First-principles data

HSE06-D3(BJ)//r²SCAN+rVV10 predicts that the etch step (*O)3Si(CH3) + HF(g) + HF(g) → (*O)2SiF(CH3) + *OH + HF(g) (HF breaking the Si-O back bond, with a second HF as the proton's relay) on (101) face of α-cristobalite SiO$_{2}$ carrying 4.9 Si-CH$_{3}$ per nm² (cell area 1.63 nm²) (remark: the saddle covers only a later part of the step) has a calculated band gap of the thin slab at the transition state, including surface states of 7.31 eV.